Computed values

Within r²SCAN, montroydite (mercury(II) oxide) (under biaxial strain of -1% in the (001) plane) is found to have a calculated smallest direct gap of 1.988 eV.
Within WC, LiMgH3 (R3c) (+1.5% shear deformation between [11-20] and [1-100]) is found to have a calculated smallest direct gap of 4.157 eV.
Cu2PbGeCl6 (R-3) was studied in evGW@r2SCAN, where its calculated smallest direct gap equals 3.367 eV.
BeZn3S2Se2 (Cmm2) was studied in B3PW91, where its calculated smallest direct gap equals 3.556 eV.
davemaoite (calcium metasilicate) (Pm-3m) (under biaxial strain of +1.5% in the (110) plane) was studied in WC, where its calculated smallest direct gap equals 4.535 eV.
Within PBEsol, Ga2Al2BAs5 (R3m) (under biaxial strain of +1% in the (10-10) plane) (remark: doubtful: the gap is so narrow that the bands may be crossed or inverted) is found to have a calculated smallest direct gap of 0.098 eV.
Ga3Al5P8 (R3m) was studied in HLE16, where its calculated smallest direct gap equals 2.529 eV.
Pb5S2Se2Te (R3m) (+1% uniaxial strain along [0001]) was studied in HSE06, where its calculated smallest direct gap equals 0.883 eV, its elastic strain energy equals 0.457 meV atom⁻¹ and its longitudinal stress in uniaxial tension (+) or compression (−) equals 0.510 GPa.
Within PBEsol, Zn4S3Te (R3m) (-1.5% uniaxial strain along [0001]) is found to have a calculated smallest direct gap of 0.285 eV.
Within PBEsol, wurtzite cadmium selenide (under biaxial strain of +1% in the (10-10) plane) is found to have a calculated smallest direct gap of 0.463 eV. As measured, CdSe (P63mc) has a band gap of 1.75 eV (n-type).
magnesium selenate (I-4) was studied in DD-PBE0, where its calculated smallest direct gap equals 9.481 eV.
Within DD-RSH-CAM+SOC, Y2Sc3AgSe8 (R3m) is found to have a calculated smallest direct gap of 2.566 eV.
Within DD-r2SCANH, CsHO (Cmc21) (+1.5% biaxial strain in the (001) plane) is found to have a calculated smallest direct gap of 7.415 eV.
RbTlBa2Br6 (R3) (on the lattice of KTlBa2Br6) was studied in r2SCAN-L, where its calculated smallest direct gap equals 4.507 eV.
Within GW (G0W0@HSE06), CuAu-ordered CuAlSe2 (P-4m2) is found to have a calculated smallest direct gap of 2.355 eV. When CuAlSe2 (chalcopyrite, I-42d) is measured, the band gap is 2.65 eV (110 K, direct).
NaCdGaTe3 (Cm) was studied in PBEsol, where its calculated smallest direct gap equals 0.495 eV.